When niobium dissolved at low concentration in L10 NiCu is calculated with r²SCAN (remark: it replaces Cu), the solution enthalpy at the solid solubility limit is -0.19 eV and the volume change is 6.1 Å³ per solute atom.

When the (111) surface of Ag2 O12 Sr1 V4 [P4/nbm, #125] (terminated by 2 O (out of 3 O) over half a layer of Ag, 2 O, O (out of 3 O) and 4 V) is calculated with r²SCAN, the energy of occupied surface states above the valence band maximum is 0.18 eV and the directionally averaged tensile surface stress is 0.1 N/m.

We ran r²SCAN on a random substitutional alloy of Zn$_{0.75}$Cr$_{0.25}$O [P6$_3$/mmc, #194] and found that its average Zn–O nearest-neighbor distance is 2.08 angstrom and its average Cr–O nearest-neighbor distance is 2.10 angstrom.

We ran HSE06 on the V$_\text{C}$–H$_\text{i}$ complex in 4H-SiC (remark: shallow levels aren't counted) and found that its highest stable q is 3 e and its most negative thermodynamically stable charge state is -1 e.

We ran r2SCAN with HSE06 band edges on the point defect Fe$_\text{Zn}$ in Ba1 O3 Zn2 [Immm, #71] (in the growth regime where the defect forms most readily) and found that its ΔH$_f$ (E$_F$ = E$_{VBM}$ + E$_g$/2) is -0.29 eV.

When the point defect V$_\text{Cu}$ in Cd1 Cu2 Ge1 Se3 Te1 [Cm, #8] is calculated with HSE06, the acceptor ionization energy (0/−) is 0.04 eV and the (0/−) level's depth below the conduction band minimum is 0.76 eV.

When the point defect Na$_\text{Y}$ in cubic Y$_2$O$_3$ (at (0, 0, 0), Wyckoff 8a) is calculated with HSE06, the (+/0) level relative to the valence band maximum is 0.95 eV, the donor ionization energy (+/0) is 4.71 eV, the acceptor ionization energy (0/−) is 0.96 eV, the (0/−) level's depth below the conduction band minimum is 4.69 eV, the (−/2−) level relative to the valence band maximum is 1.12 eV and the (−/2−) level's depth below the conduction band minimum is 4.53 eV.

We ran r²SCAN on the (01$\bar{1}$2) surface of ordered Zr$_{0.75}$Ti$_{0.25}$N [R$\bar{3}$m, #166] (terminated by half a layer of N over half a layer of Zr, half a layer of N and ZrTi) and found that its surface energy per unit area is 2.22 J/m².